Nb6AlIn (Pm-3) by PW91 (remark: doubtful: the cell and its end members may not have kept one structure) -> energy of mixing from Nb3Al and Nb3In in the Pm-3n structure 1.358 meV/atom